When In2GeHfO7 in Cm, #8 (under biaxial strain of +3% in the (001) plane, other dimensions fixed) is calculated with GGA-PBE, the ΔE vs. the undeformed cell is 21.56 meV/atom and the mean in-plane stress σ∥ (positive = tensile) is 7.328 GPa.
When Sn4SSeTe2 in P2/m, #10 (-1.5% equibiaxial strain in (001)) is calculated with GGA-PBE, the ΔE vs. the undeformed cell is 3.105 meV/atom and the mean in-plane stress σ∥ (positive = tensile) is -1.050 GPa.
When cobalt zirconium silicide (Co2ZrSi2) in I4/mmm, #139 (uniaxial [001] strain of +3%, laterally clamped) is calculated with PET-OMAD-S (machine-learned potential), the ΔE vs. the undeformed cell is 11.03 meV/atom and the σ_uniaxial (tensile > 0) is 8.577 GPa.
When 2H-SiC (under uniaxial strain of -1% in the [0001] direction) is calculated with GFN1-xTB (tight binding), the ΔE vs. the undeformed cell is 1.596 meV/atom and the σ_uniaxial (tensile > 0) is -4.524 GPa.
When ZrSiC2 in P3m1 (-2% biaxial strain in the (0001) plane) is calculated with GGA-PBEsol, the ΔE vs. the undeformed cell is 11.16 meV/atom and the mean in-plane stress σ∥ (positive = tensile) is -6.851 GPa.
We ran PET-OMAD-S (machine-learned potential) on Ti4CN3 in P4/mmm, #123 (under uniaxial strain of -1% in the [001] direction) and found that its ΔE vs. the undeformed cell is 1.579 meV/atom and its σ_uniaxial (tensile > 0) is -5.549 GPa.
When tungsten rhenium oxide (WReO6) in P4/mmm, #123 (-2.4% equibiaxial strain in (001)) is calculated with SevenNet-0 (machine-learned potential), the ΔE vs. the undeformed cell is 35.25 meV/atom and the mean in-plane stress σ∥ (positive = tensile) is -17.97 GPa.
When intermetallic FeSn2 in Fmmm, #69 (uniaxial [001] strain of +2%, laterally clamped) is calculated with SevenNet-0 (machine-learned potential), the ΔE vs. the undeformed cell is 3.047 meV/atom and the σ_uniaxial (tensile > 0) is 2.567 GPa.